When HfS2 on InSe is calculated with HSE06 with r2SCAN's spin-orbit shift, the theoretical lower sheet's gap is 2.39 eV and the theoretical upper sheet's gap is 2.01 eV.
When double perovskite Ca3WO6(010) on a cubic SrTiO3(110) substrate is calculated with r2SCAN+rVV10, the work of separation is 2.55 J/m², the shortest distance across is 1.86 Å and the interface dipole is -0.325 eV.
When F-43m TiNiSn(110) on Fm-3m NaBr(110), fit 2 is calculated with r2SCAN+rVV10, the work of separation is 1.11 J/m², the shortest distance across is 2.54 Å and the interface dipole is 1.87 eV.
We ran r2SCAN+rVV10 with HSE06 band edges on orthorhombic Si2CN4(100) grown on trigonal CaMg2Bi2(0001) and found that its valence offset (film less substrate) is -3.06 eV and its conduction offset (film less substrate) is 2.14 eV.
We ran r2SCAN+rVV10 with HSE06 band edges on I-42d AgGaSe2(101) on P42/ncm AuI(001) and found that its valence offset (film less substrate) is -0.257 eV and its conduction offset (film less substrate) is -0.970 eV.
When cubic Ca(110) on a cubic AlP(110) substrate is calculated with r2SCAN+rVV10, the shortest distance across is 2.80 Å and the interface dipole is -1.50 eV.
When Y4GaN3 [P63/mmc] is calculated with DFT-r2SCAN, the volume is 17.2 Å³ per atom.
When I-4 Cu2ZnGeTe4(001) on C2/m Ga2O3(100) is calculated with r2SCAN+rVV10, the work of separation is 0.495 J/m², the shortest distance across is 1.97 Å and the interface dipole is 0.482 eV.
We ran DFT-r2SCAN on the HfO2/W3Ta interface (remark: a learned potential made the glass) and found that its work function of the parted electrode is 4.06 eV and its unrelaxed work of separation is 3.13 J/m².
We ran r2SCAN+rVV10 with HSE06 band edges on a bilayer with PtSeS on top of WSeTe (remark: unreliable, as it has next to no gap) and found that its electron barrier from the lower sheet into the upper is -1.22 eV.
We ran a dielectric-dependent hybrid + SOC on PbTi0.25Zr0.75O3/SrTi0.25Zr0.75O3, pseudomorphic on PbTi0.25Zr0.75O3(001) and found that its hole barrier from the first layer into the second is 1.06 eV, its theoretical first layer's gap is 3.23 eV and its theoretical second layer's gap is 4.68 eV.
When orthorhombic CsS(010) on a triclinic Ca2V2O7(001) substrate is calculated with r2SCAN+rVV10, the work of separation is 0.621 J/m², the shortest distance across is 2.36 Å and the interface dipole is -2.07 eV.
When rhombohedral KLaO2(0001) on a rhombohedral RbNdSe2(0001) substrate is calculated with r2SCAN+rVV10, the work of separation is 0.969 J/m², the shortest distance across is 2.70 Å and the interface dipole is -0.187 eV.
When the β-W(100)/cubic SrTe(100) contact is calculated with r2SCAN+rVV10 with HSE06 band edges (remark: this method failed a lab check: a barrier's change between two metals on one substrate), the electron barrier is 0.498 eV and the hole barrier is 1.70 eV.
We ran a dielectric-dependent hybrid + SOC on Ba0.5Ca0.5Zr0.75Sn0.25O3/SrTi0.75Hf0.25O3, pseudomorphic on LaScO3(001) and found that its hole barrier from the first layer into the second is -0.688 eV, its theoretical first layer's gap is 6.14 eV and its theoretical second layer's gap is 3.68 eV.
We ran r2SCAN+rVV10 with HSE06 band edges on tetragonal Ca4Sb2O(001) grown on tetragonal YPO4(110) and found that its valence offset (film less substrate) is 5.02 eV and its conduction offset (film less substrate) is -1.49 eV.
When orthorhombic PbZrO3(001) on a tetragonal BaCu2O2(001) substrate is calculated with r2SCAN+rVV10, the work of separation is 2.41 J/m², the shortest distance across is 1.96 Å and the interface dipole is 1.27 eV.
When Ba dissolved in Cu at 600 K is calculated with DFT-r2SCAN, the free energy of segregation to grain boundaries is -2.27 eV, the segregation energy at the deepest site is -2.83 eV and the volume added per dissolved atom is 25.4 Å³.
We ran r2SCAN+rVV10 on P63/mmc Mg(10-11) on P42/mnm MgF2(100), fit 2 (remark: this method failed a lab check: work of separation) and found that its work of separation is 0.521 J/m².
We ran DFT-r2SCAN on chalcopyrite As2SiZn [I-42d, #122] and found that its bulk modulus is 77 GPa.
We ran r2SCAN with HSE06 band edges on YAs on In2AsP(001) (remark: this method failed a lab check: a barrier's change between two contacts on one III–V crystal; this method failed a lab check: a barrier's change between two nitrides or other such compounds on Si or Ge) and found that its electron barrier is 0.272 eV and its hole barrier is 0.479 eV.
When PbTiO3/LaGaO3, pseudomorphic on K0.5Ag0.5Ta0.75Sb0.25O3(001) is calculated with a dielectric-dependent hybrid + SOC (remark: this method failed a lab check: barrier for electrons), the electron barrier from the first layer into the second is 2.02 eV.
When BiCuOTe [P4/nmm] is calculated with r2SCAN+rVV10, the volume is 19.2 Å³ per atom.
We ran r2SCAN+rVV10 with HSE06 band edges on trigonal MgI2(0001) grown on orthorhombic KCuO2(010), fit 2 and found that its valence offset (film less substrate) is -2.17 eV and its conduction offset (film less substrate) is -0.977 eV.